Computed values

Q: What does HSE06 give for the copper–zirconium complex (Cu<sub>i</sub>–Zr<sub>Hf</sub>) in baddeleyite-type HfO<sub>2</sub> (charge 0, spin 1/2, about C1 symmetry, nucleus: Hf with 7 O at 2.04 to 2.25 Å, 3.41 Å from the atom with the most spin) (remark: hardly checked against measurements for such a metal; this charge is never the stable one; the isotropic part lacks core polarization)?
A: The ¹⁷⁷Hf Fermi contact hyperfine interaction is 21.1 MHz and the ¹⁷⁷Hf dipolar HFC A<sub>dip</sub> (A∥ = A<sub>iso</sub> + 2A_dip) is -0.62 MHz.